- Ge (Fd-3m), under [110] uniaxial tensile stress: r2SCAN d(Ge–Ge) (most elongated Ge–Ge bond, tensile strain ε = 12.5%) 2.592 Å, d(Ge–Ge) (most elongated Ge–Ge bond, tensile strain ε = 15%) 2.619 Å, d(Ge–Ge) (most elongated Ge–Ge bond, tensile strain ε = 17.5%) 2.645 Å, d(Ge–Ge) (most elongated Ge–Ge bond, tensile strain ε = 20%) 2.666 Å, d(Ge–Ge) (most elongated Ge–Ge bond, tensile strain ε = 22.5%) 2.690 Å, d(Ge–Ge) (most elongated Ge–Ge bond, tensile strain ε = 25%) 2.712 Å